Computed values

When Sr2Pd2Al (Fdd2) (r2SCAN structure, axes c < a < b) is calculated with HSE06 + Boltzmann transport with a constant mean free path (remark: the same calculation in r2SCAN missed its lab check; the mean Hall coefficient's sign depends on the scattering that is assumed), the ordinary low-field Hall coefficient R_H for B ∥ a at 295 K (negative for electrons) is -4.29 ×10⁻¹⁰ m³/C, the weak-field ordinary Hall coefficient at 295 K with the magnetic field along the b axis is 0.207 ×10⁻¹⁰ m³/C, the ordinary part of the weak-field Hall coefficient at 295 K for H//c (R_H < 0 if electron-like) is -0.453 ×10⁻¹⁰ m³/C and the ordinary Hall effect (OHE) coefficient averaged over orientations at 295 K (weak field, negative for electrons) is -1.51 ×10⁻¹⁰ m³/C.
When ditantalum nitride (Ta₂N) (P3̄m1) (relaxed using the r2SCAN functional) is calculated with PBEsol + Boltzmann transport with a constant relaxation time (remark: the same calculation in r2SCAN missed its lab check on Hall coefficients for a constant mean free path), the ordinary low-field Hall coefficient R_H for B ∥ a at 295 K (negative for electrons) is -1.27 ×10⁻¹⁰ m³/C, the ordinary part of the weak-field Hall coefficient at 295 K for H//c (R_H < 0 if electron-like) is -1.12 ×10⁻¹⁰ m³/C and the ordinary Hall effect (OHE) coefficient averaged over orientations at 295 K (weak field, negative for electrons) is -1.22 ×10⁻¹⁰ m³/C.
When Ta₂PdSe₆ (C2/m) (r²SCAN geometry, b < c < a setting) is calculated with LAK + Boltzmann transport with a constant relaxation time (remark: the same calculation in r2SCAN missed its lab check on Hall coefficients for a constant mean free path; without dispersion, so weakly bound layers or chains may lie too far apart; the mean Hall coefficient's sign depends on the scattering that is assumed; so anisotropic that a polycrystal's value can lie far from the mean; numerically unsure, as it hardly conducts in one direction), the ordinary Hall effect (OHE) coefficient averaged over orientations at 295 K (weak field, negative for electrons) is 0.733 ×10⁻¹⁰ m³/C.
We ran HSE06 + Boltzmann transport with a constant mean free path on Pt₅TlP (P4/mmm) (relaxed using the r2SCAN functional) (remark: the same calculation in r2SCAN missed its lab check; a component's sign depends on the scattering that is assumed) and found that its ordinary low-field Hall coefficient R_H for B ∥ a at 295 K (negative for electrons) is -1.89 ×10⁻¹⁰ m³/C, its ordinary part of the weak-field Hall coefficient at 295 K for H//c (R_H < 0 if electron-like) is 27.1 ×10⁻¹⁰ m³/C and its ordinary Hall effect (OHE) coefficient averaged over orientations at 295 K (weak field, negative for electrons) is 7.77 ×10⁻¹⁰ m³/C.
When Li₂RhAl (F4̄3m) is calculated with PBEsol + Boltzmann transport with electron-phonon scattering (remark: the same calculation in r2SCAN missed its lab check on Hall coefficients for a constant mean free path), the ordinary Hall coefficient for ω_cτ ≪ 1 at 295 K (R_H < 0 for electrons) is 0.361 ×10⁻¹⁰ m³/C and the Hall mobility limited by electron-phonon scattering at T = 295 K is 5.1 cm²/(V s).
We ran LAK + Boltzmann transport with a constant relaxation time on ZrCu (P21/m) (r2SCAN structure, axes a < b < c) (remark: the same calculation in r2SCAN missed its lab check on Hall coefficients for a constant mean free path; the lattice has imaginary phonons at 295 K in one or more functionals; the mean Hall coefficient's sign depends on the scattering that is assumed) and found that its ordinary Hall effect (OHE) coefficient averaged over orientations at 295 K (weak field, negative for electrons) is -0.697 ×10⁻¹⁰ m³/C.
When Ca₅Ir (Pnma) (at the r2SCAN equilibrium geometry, lattice constants ordered c < a < b) is calculated with r2SCAN + Boltzmann transport with a constant mean free path (remark: this method missed its lab check), the ordinary low-field Hall coefficient R_H for B ∥ a at 295 K (negative for electrons) is -8.45 ×10⁻¹⁰ m³/C, the weak-field ordinary Hall coefficient at 295 K with the magnetic field along the b axis is -5.85 ×10⁻¹⁰ m³/C, the ordinary part of the weak-field Hall coefficient at 295 K for H//c (R_H < 0 if electron-like) is -6.04 ×10⁻¹⁰ m³/C and the ordinary Hall effect (OHE) coefficient averaged over orientations at 295 K (weak field, negative for electrons) is -6.78 ×10⁻¹⁰ m³/C.
When La₂AuP₂O (C2/m) (r²SCAN geometry, b < c < a setting) is calculated with r2SCAN + Boltzmann transport with a constant relaxation time (remark: this method missed its lab check on Hall coefficients for a constant mean free path; its Fermi surface is small, so slight doping could change this greatly; it has a gap, or nearly one, in some functional, so may be no metal; a component's sign depends on the scattering that is assumed; so anisotropic that a polycrystal's value can lie far from the mean), the ordinary Hall effect (OHE) coefficient averaged over orientations at 295 K (weak field, negative for electrons) is -158 ×10⁻¹⁰ m³/C.
When Sc₂Pt₃Si₂ (Pbam) (at the r2SCAN equilibrium geometry, lattice constants ordered c < a < b) is calculated with r2SCAN + SOC + Boltzmann transport with a constant relaxation time (remark: the same calculation in r2SCAN missed its lab check on Hall coefficients for a constant mean free path; the mean Hall coefficient's sign depends on the scattering that is assumed; so anisotropic that a polycrystal's value can lie far from the mean), the ordinary low-field Hall coefficient R_H for B ∥ a at 295 K (negative for electrons) is 21.3 ×10⁻¹⁰ m³/C, the weak-field ordinary Hall coefficient at 295 K with the magnetic field along the b axis is -8.63 ×10⁻¹⁰ m³/C, the ordinary part of the weak-field Hall coefficient at 295 K for H//c (R_H < 0 if electron-like) is -3.48 ×10⁻¹⁰ m³/C and the ordinary Hall effect (OHE) coefficient averaged over orientations at 295 K (weak field, negative for electrons) is 3.05 ×10⁻¹⁰ m³/C.
When LuNi₄B (P6/mmm) (relaxed using the r2SCAN functional) is calculated with r2SCAN + SOC + Boltzmann transport with a constant mean free path (remark: the same calculation in r2SCAN missed its lab check; a component's sign depends on the scattering that is assumed; so anisotropic that a polycrystal's value can lie far from the mean), the ordinary low-field Hall coefficient R_H for B ∥ a at 295 K (negative for electrons) is -0.060 ×10⁻¹⁰ m³/C, the ordinary part of the weak-field Hall coefficient at 295 K for H//c (R_H < 0 if electron-like) is 0.764 ×10⁻¹⁰ m³/C and the ordinary Hall effect (OHE) coefficient averaged over orientations at 295 K (weak field, negative for electrons) is 0.215 ×10⁻¹⁰ m³/C.
We ran r2SCAN + Boltzmann transport with a constant relaxation time on iridium ditelluride (IrTe₂) (C2) (crystal structure from r2SCAN, cell edges b, a, c in order of increasing length) (remark: this method missed its lab check on Hall coefficients for a constant mean free path; without dispersion, so weakly bound layers or chains may lie too far apart; the mean Hall coefficient's sign depends on the scattering that is assumed; so anisotropic that a polycrystal's value can lie far from the mean) and found that its ordinary Hall effect (OHE) coefficient averaged over orientations at 295 K (weak field, negative for electrons) is -6.14 ×10⁻¹⁰ m³/C.
When fluorite-type PtGa₂ (relaxed using the r2SCAN functional) is calculated with PBEsol + Boltzmann transport with a constant mean free path (remark: the same calculation in r2SCAN missed its lab check), the ordinary Hall coefficient for ω_cτ ≪ 1 at 295 K (R_H < 0 for electrons) is 0.512 ×10⁻¹⁰ m³/C.
When alpha-hafnium (relaxed using the r2SCAN functional) is calculated with PBEsol + Boltzmann transport with a constant relaxation time (remark: the same calculation in r2SCAN missed its lab check on Hall coefficients for a constant mean free path), the ordinary low-field Hall coefficient R_H for B ∥ a at 295 K (negative for electrons) is -2.35 ×10⁻¹⁰ m³/C, the ordinary part of the weak-field Hall coefficient at 295 K for H//c (R_H < 0 if electron-like) is 1.03 ×10⁻¹⁰ m³/C and the ordinary Hall effect (OHE) coefficient averaged over orientations at 295 K (weak field, negative for electrons) is -1.22 ×10⁻¹⁰ m³/C.
We ran HSE06 + Boltzmann transport with a constant relaxation time on magnesium plumbide (Mg₂Pb) (Pnma) (crystal structure from r2SCAN, cell edges b, a, c in order of increasing length) (remark: the same calculation in r2SCAN missed its lab check on Hall coefficients for a constant mean free path; a component's sign depends on the scattering that is assumed) and found that its ordinary low-field Hall coefficient R_H for B ∥ a at 295 K (negative for electrons) is -3.81 ×10⁻¹⁰ m³/C, its weak-field ordinary Hall coefficient at 295 K with the magnetic field along the b axis is -19.7 ×10⁻¹⁰ m³/C, its ordinary part of the weak-field Hall coefficient at 295 K for H//c (R_H < 0 if electron-like) is -5.95 ×10⁻¹⁰ m³/C and its ordinary Hall effect (OHE) coefficient averaged over orientations at 295 K (weak field, negative for electrons) is -9.83 ×10⁻¹⁰ m³/C.
We ran r2SCAN + Boltzmann transport with a constant relaxation time on Cu₂HfIn (Fm3̄m) (relaxed using the r2SCAN functional) (remark: this method missed its lab check on Hall coefficients for a constant mean free path) and found that its ordinary Hall coefficient for ω_cτ ≪ 1 at 295 K (R_H < 0 for electrons) is -2.44 ×10⁻¹⁰ m³/C.
When Zr5Sn3Si (P63/mcm) (r2SCAN structure) is calculated with r2SCAN + Boltzmann transport with a constant mean free path (remark: this method missed its lab check; the bands' parts of the mean Hall coefficient nearly cancel, so unequal scattering could change even its sign; so anisotropic that a polycrystal's value can lie far from the mean), the ordinary low-field Hall coefficient R_H for B ∥ a at 295 K (negative for electrons) is -1.33 ×10⁻¹⁰ m³/C, the ordinary part of the weak-field Hall coefficient at 295 K for H//c (R_H < 0 if electron-like) is -2.50 ×10⁻¹⁰ m³/C and the ordinary Hall effect (OHE) coefficient averaged over orientations at 295 K (weak field, negative for electrons) is -1.72 ×10⁻¹⁰ m³/C.
When YPdTl (P6̄2m) (relaxed using the r2SCAN functional) is calculated with r2SCAN + Boltzmann transport with a constant mean free path (remark: this method missed its lab check; a component's sign depends on the scattering that is assumed; the bands' parts of the mean Hall coefficient nearly cancel, so unequal scattering could change even its sign; so anisotropic that a polycrystal's value can lie far from the mean), the ordinary low-field Hall coefficient R_H for B ∥ a at 295 K (negative for electrons) is -0.055 ×10⁻¹⁰ m³/C, the ordinary part of the weak-field Hall coefficient at 295 K for H//c (R_H < 0 if electron-like) is 5.64 ×10⁻¹⁰ m³/C and the ordinary Hall effect (OHE) coefficient averaged over orientations at 295 K (weak field, negative for electrons) is 1.84 ×10⁻¹⁰ m³/C.
When Y2Al3Si2 (C2/m) (r2SCAN structure, axes b < c < a) is calculated with HSE06 + Boltzmann transport with a constant relaxation time (remark: the same calculation in r2SCAN missed its lab check on Hall coefficients for a constant mean free path), the ordinary Hall effect (OHE) coefficient averaged over orientations at 295 K (weak field, negative for electrons) is 5.14 ×10⁻¹⁰ m³/C.
When CaHg₂ (P6/mmm) (relaxed using the r2SCAN functional) is calculated with HSE06 + Boltzmann transport with a constant mean free path (remark: the same calculation in r2SCAN missed its lab check), the ordinary low-field Hall coefficient R_H for B ∥ a at 295 K (negative for electrons) is 0.459 ×10⁻¹⁰ m³/C, the ordinary part of the weak-field Hall coefficient at 295 K for H//c (R_H < 0 if electron-like) is 7.98 ×10⁻¹⁰ m³/C and the ordinary Hall effect (OHE) coefficient averaged over orientations at 295 K (weak field, negative for electrons) is 2.96 ×10⁻¹⁰ m³/C.
When SrAuSi₃ (I4mm) (relaxed using the r2SCAN functional) is calculated with r2SCAN + SOC + Boltzmann transport with a constant relaxation time (remark: the same calculation in r2SCAN missed its lab check on Hall coefficients for a constant mean free path; so anisotropic that a polycrystal's value can lie far from the mean), the ordinary low-field Hall coefficient R_H for B ∥ a at 295 K (negative for electrons) is 5.50 ×10⁻¹⁰ m³/C, the ordinary part of the weak-field Hall coefficient at 295 K for H//c (R_H < 0 if electron-like) is 6.05 ×10⁻¹⁰ m³/C and the ordinary Hall effect (OHE) coefficient averaged over orientations at 295 K (weak field, negative for electrons) is 5.68 ×10⁻¹⁰ m³/C.
We ran r2SCAN + SOC + Boltzmann transport with a constant mean free path on ZrMoP (P-62m) (r2SCAN structure) (remark: the same calculation in r2SCAN missed its lab check; the mean Hall coefficient's sign depends on the scattering that is assumed; so anisotropic that a polycrystal's value can lie far from the mean) and found that its ordinary low-field Hall coefficient R_H for B ∥ a at 295 K (negative for electrons) is 5.33 ×10⁻¹⁰ m³/C, its ordinary part of the weak-field Hall coefficient at 295 K for H//c (R_H < 0 if electron-like) is -4.21 ×10⁻¹⁰ m³/C and its ordinary Hall effect (OHE) coefficient averaged over orientations at 295 K (weak field, negative for electrons) is 2.15 ×10⁻¹⁰ m³/C.
When Ta₃Ru₅B₂ (P4/mbm) (relaxed using the r2SCAN functional) is calculated with HSE06 + Boltzmann transport with a constant mean free path (remark: the same calculation in r2SCAN missed its lab check; so anisotropic that a polycrystal's value can lie far from the mean), the ordinary low-field Hall coefficient R_H for B ∥ a at 295 K (negative for electrons) is -6.09 ×10⁻¹⁰ m³/C, the ordinary part of the weak-field Hall coefficient at 295 K for H//c (R_H < 0 if electron-like) is 112 ×10⁻¹⁰ m³/C and the ordinary Hall effect (OHE) coefficient averaged over orientations at 295 K (weak field, negative for electrons) is 33.1 ×10⁻¹⁰ m³/C.
We ran HSE06 + Boltzmann transport with a constant relaxation time on AgBiO3 (R-3) (r2SCAN structure) (remark: the same calculation in r2SCAN missed its lab check on Hall coefficients for a constant mean free path; its Fermi surface is small, so slight doping could change this greatly; this method found a gap on its coarse mesh, which may be false) and found that its ordinary low-field Hall coefficient R_H for B ∥ a at 295 K (negative for electrons) is -4140 ×10⁻¹⁰ m³/C, its ordinary part of the weak-field Hall coefficient at 295 K for H//c (R_H < 0 if electron-like) is -4550 ×10⁻¹⁰ m³/C and its ordinary Hall effect (OHE) coefficient averaged over orientations at 295 K (weak field, negative for electrons) is -4280 ×10⁻¹⁰ m³/C.
We ran r2SCAN + Boltzmann transport with a constant mean free path on Zr2Ni3Si4 (Cmce) (r2SCAN structure, axes a < c < b) (remark: this method missed its lab check; a component's sign depends on the scattering that is assumed; so anisotropic that a polycrystal's value can lie far from the mean) and found that its ordinary low-field Hall coefficient R_H for B ∥ a at 295 K (negative for electrons) is 7.54 ×10⁻¹⁰ m³/C, its weak-field ordinary Hall coefficient at 295 K with the magnetic field along the b axis is 2.42 ×10⁻¹⁰ m³/C, its ordinary part of the weak-field Hall coefficient at 295 K for H//c (R_H < 0 if electron-like) is -0.746 ×10⁻¹⁰ m³/C and its ordinary Hall effect (OHE) coefficient averaged over orientations at 295 K (weak field, negative for electrons) is 3.07 ×10⁻¹⁰ m³/C.